Formula & Space group & Case & Theory & Remark & Result & experiment \\
\hline
LiCuMnS2 & P2/m & - & hybrid DFT (HSE06) & - & ρ 3.74 g cm⁻³ & - \\
NaAlTe2 & Pna21 & - & r2SCAN+rVV10 & - & cell volume per atom 31.5 Å³ per atom & - \\
Ag4P2O7 & P1 & - & DFT (r2SCAN) & - & enthalpy of formation -1.40 eV per atom & Ag4P2O7 (phase not stated): formation enthalpy = -453 kcal/mol (298 K) \\
thallous chloride (TlCl) & Fm-3m & - & r2SCANh & - & magnetization M 0.00 μ_B/atom & - \\
CsPr2Ag3Te5 & Cmcm & - & hybrid DFT (HSE06) & 4f levels left out & calculated VBM–CBM gap 1.53 eV & - \\
La2Cr2N3F3 & Pmc2_1 & - & r2SCAN+rVV10 & - & calculated Eg (direct) 1.23 eV & - \\
Fe4Cl13 & P-1 & - & r2SCAN+rVV10 & - & cell volume per atom 24.6 Å³ per atom & - \\
Tm6InPb & Fm-3m & - & DFT (r2SCAN) & 4f moments left out & largest site-resolved magnetic moment 0.40 μB; volume magnetization μ0M 0.20 T; absolute spin polarisation at the Fermi level 40 %; ferromagnetic stabilization energy relative to the lowest competing magnetic order 18 meV per magnetic atom & - \\
D024 HfPt3 & - & - & DFT (r2SCAN) & - & enthalpy of formation -1.15 eV per atom & formation enthalpy = -513 kJ/mol (298 K) \\
Li2Fe2OSe3 & Pc & - & DFT (r2SCAN) & - & ρ 4.03 g cm⁻³; decomposition energy ΔEd (compound minus competing phases) 17 meV/atom; cohesive energy 3.92 eV per atom & - \\
RbBa2Nb3O10 & Cm & - & DFT (r2SCAN) & - & enthalpy of formation -3.00 eV per atom & - \\
tavorite iron(III) sulfate fluoride & C2/c & - & r2SCAN+U & - & calculated Eg (direct) 2.75 eV & - \\
TmPtSi & Pnma & - & DFT (PBE) & - & ρ 11.89 g cm⁻³; decomposition energy ΔEd (compound minus competing phases) -119 meV/atom; total DOS at the Fermi energy 0.42 per eV per atom & - \\
Mn2AsCl & P4mm & - & r2SCAN+U+rVV10 & - & calculated Eg (direct) 1.47 eV & - \\
orthorhombic perovskite strontium zirconium oxide & Pnma & - & diffusion Monte Carlo on cohesion (with LDA's fixed nodes, against r2SCAN) & - & DMC correction to the cohesive energy 0.07 eV per atom & - \\
Cu2S & Fm-3m & no spin & DFT (r2SCAN) & - & bulk modulus 108 GPa & - \\
Li3FeNbO5 & Cm & - & hybrid DFT (HSE06) & - & cell volume per atom 9.6 Å³ per atom & - \\
K8Ni2Se2Cl7 & I4/mmm & - & DFT (r2SCAN) & the magnetic order is undecided & magnetization M 0.12 μ_B/atom & - \\
cadmium(II) fluoride (CdF2) & P-3m1 & - & r2SCAN+rVV10 & - & bulk modulus 45 GPa & CdF2 (Fm-3m): bulk modulus = 105.4 GPa (adiabatic) \\
strontium monofluoride (SrF) & Pm-3m & without spin polarization & DFT (PBE) & - & ρ 3.78 g cm⁻³; cohesive energy 3.27 eV per atom; total DOS at the Fermi energy 1.23 per eV per atom & - \\
CaRuGe & P4/nmm & - & DFT (PBEsol) & - & enthalpy of formation -0.55 eV per atom & - \\
BiB3O3S3 & R3 & - & HSE06+D3 & - & enthalpy of formation -1.38 eV per atom & - \\
LiMgBN2 & I-4m2 & - & DFT (r2SCAN) & - & cell volume per atom 12.6 Å³ per atom & - \\
AuRhO2 & R-3m & - & hybrid DFT (HSE06) & - & calculated VBM–CBM gap 1.67 eV & - \\